With hybrid DFT (HSE06), we obtain for Mg4S7Sn3 in Imm2 (at a pressure of 1 GPa) a distance from magnesium to the furthest atom in its first coordination sphere of 2.764 Å and a ΔV/V_0 of -1.589 %. Calculations on Cd3MgS2Se2 in Cmmm (+1% uniaxial strain along [010]) with DFT (r2SCAN) yield a distance from magnesium to the furthest atom in its first coordination sphere of 2.785 Å and a mean lateral strain ε_lat of -0.271 %. With DFT (r2SCAN), we obtain for LiMgLa2Ru2Si4 in C222 (-1.5% biaxial strain in the (001) plane) a distance from magnesium to the furthest atom in its first coordination sphere of 2.531 Å and a lattice strain Δd/d_0 of the (001) planes of 1.303 %. With hybrid DFT (HSE06), we obtain for MgCu2SiS4 in Pmn21 (-0.75% biaxial strain in the (100) plane) a distance from magnesium to the furthest atom in its first coordination sphere of 2.474 Å and a lattice strain Δd/d_0 of the (100) planes of 0.686 %.